Simulation summary

| formula | symmetry | functional | result |
|---|---|---|---|
| Na2PtH6 | Fm-3m, cubic | GW (G0W0@r2SCAN) | theoretical bandgap 6.05 eV |
| LaRh2Ga9 | P6/mmm, hexagonal | DFT-r2SCAN | volume magnetization μ_0M 0.006 T; Fermi-level spin polarization 6 % |
| Ce2AmO6 | P-3m1, trigonal | DFT-r2SCAN | ΔH_f -3.50 eV/atom |
| Rb6I2Cl3 | C2/m | r2SCAN+rVV10 | atomic volume 44.5 Å3/atom |